Simulation summary

## AlSrSi5 [Pnma]
r²SCAN results
crystallographic density Dx: 2.96 g/cm3
formation energy ΔEcp relative to the most competing phases: 83 meV/atom
E_coh: 4.24 eV/atom
N(EF): 0.14 per eV per atom

## Ga3Mg7 [P63mc]
r²SCAN results
crystallographic density Dx: 3.02 g/cm3
formation energy ΔEcp relative to the most competing phases: 53 meV/atom
E_coh: 2.14 eV/atom
N(EF): 0.30 per eV per atom

## Ga4BaTe7 [Pmn21]
r²SCAN results
crystallographic density Dx: 5.31 g/cm3
formation energy ΔEcp relative to the most competing phases: 26 meV/atom
E_coh: 3.14 eV/atom

## Sn3Se4 [R-3m]
optB86b-vdW results
crystallographic density Dx: 6.04 g/cm3
formation energy ΔEcp relative to the most competing phases: 8 meV/atom
N(EF): 0.41 per eV per atom

## Sn5P12S5 [P21]
r2SCAN+rVV10 results
crystallographic density Dx: 3.77 g/cm3
formation energy ΔEcp relative to the most competing phases: 20 meV/atom
E_coh: 3.64 eV/atom

## Sn2SrAs2 [R-3m]
r²SCAN results
crystallographic density Dx: 5.62 g/cm3
formation energy ΔEcp relative to the most competing phases: -20 meV/atom
E_coh: 3.44 eV/atom
N(EF): 0.01 per eV per atom

## Bi2SeS2 [Pnma]
r2SCAN+rVV10 results
crystallographic density Dx: 7.14 g/cm3
formation energy ΔEcp relative to the most competing phases: 4 meV/atom
E_coh: 3.23 eV/atom

## LiSiC [P-3m1]
HSE06 results
crystallographic density Dx: 2.11 g/cm3
formation energy ΔEcp relative to the most competing phases: 138 meV/atom

## Sc3CdN [Pm-3m]
r²SCAN results
crystallographic density Dx: 4.91 g/cm3
formation energy ΔEcp relative to the most competing phases: -99 meV/atom
E_coh: 4.71 eV/atom
N(EF): 0.16 per eV per atom

## Ti2CSe [P63/mmc]
r²SCAN results
crystallographic density Dx: 5.78 g/cm3
formation energy ΔEcp relative to the most competing phases: -72 meV/atom
E_coh: 6.09 eV/atom
N(EF): 0.28 per eV per atom

## TlPbO3 [R-3]
r²SCAN results
crystallographic density Dx: 10.06 g/cm3
formation energy ΔEcp relative to the most competing phases: 109 meV/atom
E_coh: 3.52 eV/atom
N(EF): 0.48 per eV per atom

## Al6RhCo [P31m]
r²SCAN results
crystallographic density Dx: 4.64 g/cm3
formation energy ΔEcp relative to the most competing phases: 14 meV/atom
E_coh: 4.49 eV/atom
N(EF): 0.16 per eV per atom